DFT results

At the RPBE level, tetragonal WO3 (space group P4/ncc) (remark: doubtful: it includes the strain energy of another functional's geometry) shows a relative total energy (P-421m phase taken as zero) of 6.75 meV per atom.